Computed values

formula; case; theory; remark; hafnium 4f7/2 core-electron binding energy shift (ΔCEBE) from the same level in the substrate [eV]; initial-state term of ΔEB(Hf 4f7/2) relative to the substrate line [eV]; final-state component of the Hf 4f7/2 CLS (referenced to the substrate line) [eV]
aminated m-HfO₂(001) surface with bridging NH₂ and bridging OH coverages of 3.8 and 3.8 nm⁻², respectively; "surface Hf atom (bonded to 5 O and N, and to N of the adsorbate; 1.2 Å below the adsorbate-free surface's top heavy atom) beside intact adsorbed N2H4, adsorption density 0.95 nm⁻²"; r²SCAN ΔSCF on r²SCAN+rVV10 geometries; "its lab check passed, but had no case like this; the surface is metastable, as it has a lower form; less sure for a transition metal in a compound"; -0.19; -0.33; 0.14